{"compound": "Si diffusion in the Σ9 symmetric tilt grain boundary of fcc Rh with (114) boundary plane and [1-10] tilt axis", "method": "RPBE", "remark": "the same calculation in r2SCAN missed its lab check", "solute segregation energy from the preferred site in bulk rhodium (negative for binding) [eV]": -0.40}